La2MnN3 (P1) by r2SCAN meta-GGA → net magnetization 0.25 μ_B/atom
Ga15Mo8SbO48 (Fmm2) by r²SCANh (remark: the magnetic order is undecided) → net magnetization 0.00 μ_B/atom
Sr8Pd23AuO32 (I-4m2) by r2SCAN meta-GGA → net magnetization 0.00 μ_B/atom
Cu2HfSn (Fm-3m) by r2SCAN meta-GGA → net magnetization 0.00 μ_B/atom